formula, symmetry, system, functional, remark, result
SrPbTiSnO6, Pmmm, -, r2SCAN meta-GGA, -, hole effective mass (harmonic mean over directions) 0.605 m_0
CGa2S, "R3m, rhombohedral", -, DFT (PBE), -, hole effective mass (harmonic mean over directions) 0.300 m_0
AsNb2O10Ta, "Pm, monoclinic", under uniaxial strain of -2% in the [010] direction, DFT (PBEsol), doubtful: the gap is so narrow that the bands may be inverted, hole effective mass (harmonic mean over directions) 1.868 m_0
InO3Sc, "R32, rhombohedral", -, DFT (PBEsol), doubtful, hole effective mass (harmonic mean over directions) 1.367 m_0
MoS4Se2W2, "Cm, monoclinic", -, DFT (PBE), -, hole effective mass (harmonic mean over directions) 0.714 m_0
C5Si3Ti2, "R3m, rhombohedral", ε_biax = +1.2% in the (0001) plane, DFT (PBEsol), doubtful, hole effective mass (harmonic mean over directions) 1.822 m_0
BiNa2O6Sb, "R3, rhombohedral", +1% biaxial (0001) strain at constant perpendicular cell length, PBE+D3(BJ), doubtful, hole effective mass (harmonic mean over directions) 5.593 m_0
Al2AsGa2P3, "Cm, monoclinic", -, DFT (PBE), -, hole effective mass (harmonic mean over directions) 0.293 m_0
GaO3Sc, "C2/m, monoclinic", -, DFT (PBE), doubtful, hole effective mass (harmonic mean over directions) 1.411 m_0
AuCl6Na2Y, "Fm-3m, cubic", -, GLLB-SC, -, hole effective mass (harmonic mean over directions) 0.870 m_0
GeLi2O6Te, "R3, rhombohedral", ε_biax = -0.5% in the (11-20) plane, DFT (PBE), doubtful, hole effective mass (harmonic mean over directions) 2.086 m_0
LaYTe3, P3m1, -, DFT-LDA, -, hole effective mass (harmonic mean over directions) 0.200 m_0
Al4As2PSb, "Pm, monoclinic", -, DFT (PBE), -, "hole effective mass (harmonic mean over directions) 0.236 m_0; Voigt–Reuss–Hill shear modulus 37.72 GPa; Hill Young's modulus EH 94.70 GPa; Hill-averaged Poisson ratio 0.255; hardness (Vickers, empirical estimate) 5.696 GPa"
Al3Ga2N8Y3, "Pm, monoclinic", -, r2SCAN meta-GGA, -, hole effective mass (harmonic mean over directions) 1.490 m_0
Ca2O9SrTi3, "Amm2, orthorhombic", -, DFT (PBE), -, hole effective mass (harmonic mean over directions) 1.206 m_0
GeSi7, Amm2, -0.5% biaxial strain in the (100) plane, DFT-LDA, -, hole effective mass (harmonic mean over directions) 0.216 m_0; strain energy per atom 0.620 meV/atom; direction-averaged in-plane stress σip (positive for tension) -1.038 GPa
MgZn2S3, Imm2, -, DFT (PBEsol), -, hole effective mass (harmonic mean over directions) 0.447 m_0
InMnCl3, R3m, -, DFT (PBEsol), not the ground state; doubtful, hole effective mass (harmonic mean over directions) 0.525 m_0
ordered Si1.5Ge1.5N4, "Pm, monoclinic", -, DFT (PBE), -, hole effective mass (harmonic mean over directions) 1.225 m_0
α-trisilicon tetranitride, "P31c, trigonal", ε_biax = +0.5% in the (0001) plane, DFT (PBE), doubtful, hole effective mass (harmonic mean over directions) 1.397 m_0
Pb2SeS, P-4m2, -, DFT-LDA, doubtful, hole effective mass (harmonic mean over directions) 0.575 m_0
ordered Si0.5Ge2.5N4, "Pm, monoclinic", under uniaxial strain of +0.75% in the [001] direction, mBJ, doubtful, hole effective mass (harmonic mean over directions) 5.629 m_0
BaCaHf2O6, "P4/mmm, tetragonal", in the BaPbHf2O6 lattice, MS2, doubtful, hole effective mass (harmonic mean over directions) 1.252 m_0
LuO2Tl, "R-3m, rhombohedral", -, DFT (PBE), -, hole effective mass (harmonic mean over directions) 0.553 m_0